First-principles data

According to r2SCAN+D3(BJ), S_At (site 1 of 2) in LaFAt2 (R3m, rhombohedral) (sublattice concentration 1/14) has a lattice constant a of 4.282 Å, a unit-cell parameter c of 24.72 Å, an average distance from the dopant site to its 6 nearest neighbors of 2.937 Å and an atomic volume change ΔΩ/Ω_0 of -0.946 %. At the r²SCAN level, Ru_W in tetragonal WO3 (P4/ncc, tetragonal) (sublattice concentration 1/8) shows a lattice constant a of 5.211 Å, a unit-cell parameter c of 7.920 Å, an average distance from the dopant site to its 5 nearest neighbors of 1.854 Å and an atomic volume change ΔΩ/Ω_0 of -0.719 %. At the r²SCAN level, Sn_Nb (3-fold site) in Nb2CuCS2 (P3m1, trigonal) (sublattice concentration 1/8) shows a lattice constant a of 3.404 Å, a unit-cell parameter c of 8.991 Å, an average distance from the dopant site to its 3 nearest neighbors of 2.288 Å and an atomic volume change ΔΩ/Ω_0 of 2.412 %. At the r²SCAN level, LaY3Si4 (Cm) shows a lattice constant a of 8.769 Å, a cell parameter along the b axis of 12.85 Å, a unit-cell parameter c of 6.839 Å, a volumetric mass density of 4.710 g cm⁻³, a ⟨d_NN⟩ of 2.735 Å and an angle β between the conventional lattice vectors a and c of 108.5 deg. According to r²SCAN, Ag_Au (next to 6 Bi and 2 Cu) in Au2Cu4Sn3Bi3 (P3m1, trigonal) (sublattice concentration 1/6) has a lattice constant a of 4.337 Å, a unit-cell parameter c of 15.79 Å, an average distance from the dopant site to its 8 nearest neighbors of 2.900 Å and an atomic volume change ΔΩ/Ω_0 of -0.033 %. According to r²SCAN, Ru2IrNiAl4 (R-3m, rhombohedral) has a lattice constant a of 4.179 Å and a unit-cell parameter c of 20.45 Å. At the r²SCAN level, Sn substituting for Al (site 2 of 3) in In2Al3P3As2 (Imm2) (1 in 15) shows a lattice constant a of 4.062 Å, a cell parameter along the b axis of 4.064 Å, a unit-cell parameter c of 28.69 Å, an average distance from the dopant site to its 4 nearest neighbors of 2.572 Å and an atomic volume change ΔΩ/Ω_0 of 1.112 %. According to rVV10, Sb2SeTe2 (P-1, triclinic) has a lattice constant a of 4.307 Å, a cell parameter along the b axis of 11.27 Å and a unit-cell parameter c of 11.38 Å. According to r²SCAN, Mg substituting for In in InGaZnO4 (Cmcm) (1 in 4) has a lattice constant a of 5.699 Å, a cell parameter along the b axis of 9.020 Å, a unit-cell parameter c of 6.373 Å, an average distance from the dopant site to its 6 nearest neighbors of 2.124 Å and an atomic volume change ΔΩ/Ω_0 of -1.739 %. According to r²SCAN, P_S (site 6 of 6) in MgPb3Sn2S6 (P3m1, trigonal) (sublattice concentration 1/18) (remark: doubtful: the cells may differ in a second way, such as a distortion that only some of them made, so their differences needn't come from the stated change) has a lattice constant a of 4.070 Å, a unit-cell parameter c of 20.75 Å, an average distance from the dopant site to its 6 nearest neighbors of 2.783 Å and an atomic volume change ΔΩ/Ω_0 of 1.282 %. At the r²SCAN level, LaAu5Ga2Sn (P4/mmm, tetragonal) shows a lattice constant a of 4.544 Å and a unit-cell parameter c of 8.791 Å. According to r²SCAN, Co substituting for Ru (site 4 of 9) in Ru9Ir5 (P3m1) (11.1% Co) has a lattice constant a of 2.708 Å, a unit-cell parameter c of 30.01 Å, an average distance from the dopant site to its 12 nearest neighbors of 2.640 Å and an atomic volume change ΔΩ/Ω_0 of -1.036 %. According to r²SCAN, Sc2NO (R-3m, rhombohedral) has a lattice constant a of 3.156 Å and a unit-cell parameter c of 15.54 Å. At the PBEsol level, ZrCo6Si6 (P6/mmm, hexagonal) shows a lattice constant a of 4.849 Å, a unit-cell parameter c of 7.473 Å, a volumetric mass density of 6.692 g cm⁻³, a ⟨d_NN⟩ of 2.350 Å and a minimum distance between any two atoms of 2.329 Å. According to r²SCAN, MgCdZn8Te10 (P1, triclinic) has a lattice constant a of 4.377 Å, a cell parameter along the b axis of 7.562 Å and a unit-cell parameter c of 18.12 Å. At the r²SCAN level, Ni2BiSbAs2 (P21) shows a lattice constant a of 6.074 Å, a cell parameter along the b axis of 6.084 Å, a unit-cell parameter c of 6.077 Å, a volumetric mass density of 8.845 g cm⁻³, a ⟨d_NN⟩ of 2.473 Å and an angle β between the conventional lattice vectors a and c of 91.42 deg. At the r²SCAN level, Hf4FeP (P4/mcc, tetragonal) shows a lattice constant a of 6.240 Å and a unit-cell parameter c of 5.549 Å. At the r²SCAN level, Ca2ZnGa3Al4 (P-4m2) shows a lattice constant a of 4.247 Å and a unit-cell parameter c of 10.94 Å. At the r²SCAN level, V4W3Mn (P4/mmm, tetragonal) shows a lattice constant a of 3.018 Å and a unit-cell parameter c of 12.11 Å. According to PBEsol, a (110) slab of Y2RuCo (thickness t ≈ 7 Å) has a lattice constant a of 4.703 Å, a cell parameter along the b axis of 6.651 Å, a ⟨d_NN⟩ of 2.800 Å and a vertical distance between the top and bottom atoms of 4.815 Å. According to rVV10, Si_Bi (next to 3 S and 3 Te) in Bi3Sb3S4Te5 (P1, triclinic) (sublattice concentration 1/6) has a lattice constant a of 4.314 Å, a cell parameter along the b axis of 10.30 Å, a unit-cell parameter c of 11.18 Å, an average distance from the dopant site to its 6 nearest neighbors of 2.804 Å and an atomic volume change ΔΩ/Ω_0 of 1.440 %. At the HSE06 level, Sr3AsSb (Pmmn) shows a lattice constant a of 4.765 Å, a cell parameter along the b axis of 7.673 Å, a unit-cell parameter c of 9.755 Å, a volumetric mass density of 4.279 g cm⁻³, a ⟨d_NN⟩ of 3.173 Å and a minimum distance between any two atoms of 3.156 Å. At the r2SCAN+D3(BJ) level, In_Ti in ZrTiSeTe3 (Pm, monoclinic) (sublattice concentration 1/4) shows a lattice constant a of 6.601 Å, a cell parameter along the b axis of 3.882 Å, a unit-cell parameter c of 6.678 Å, an average distance from the dopant site to its 6 nearest neighbors of 2.902 Å and an atomic volume change ΔΩ/Ω_0 of 2.628 %. At the PBEsol level, matlockite-type BaFI shows a lattice constant a of 4.613 Å, a unit-cell parameter c of 7.897 Å, a volumetric mass density of 5.598 g cm⁻³, a ⟨d_NN⟩ of 2.969 Å and a minimum distance between any two atoms of 2.675 Å. In the lab, it shows a = 4.66 Å (PbFCl type). In the lab, BaFI (P4/nmm) shows a density of 5.45 g/cm³ (Eu-doped).